Computed values

| Compound | Symmetry | Theory | Remark | Energy of mixing ΔE_mix (reference states: Li4ScNbN4 and Na4ScNbN4, both in space group P2/m) [meV per atom] |
|---|---|---|---|---|
| NaLi3ScNbN4 | Pm | DFT-PBEsol | doubtful: the cell and its end members may not have kept one structure | 52.30 |
| Na3LiScNbN4 | Pm | PET-OMat-S (machine-learned potential) | doubtful: the cell and its end members may not have kept one structure | 24.48 |
| Na2Li2ScNbN4 | Pm | PET-OMat-S (machine-learned potential) | doubtful: the cell and its end members may not have kept one structure | 14.73 |